1. Zn3CTe (Pmmm): MACE-MPA-0 (machine-learned potential) shear modulus (Hill average) 21.63 GPa, Young's modulus (Hill average) 57.69 GPa
2. rhombohedral TiWMoC$_{2}$ (R3m, no. 160): PET-OMat-S (machine-learned potential) shear modulus (Hill average) 117.4 GPa, Young's modulus (Hill average) 301.3 GPa, elastic constant C11 400.1 GPa, elastic constant C12 101.7 GPa, elastic constant C13 176.7 GPa, elastic constant C33 384.7 GPa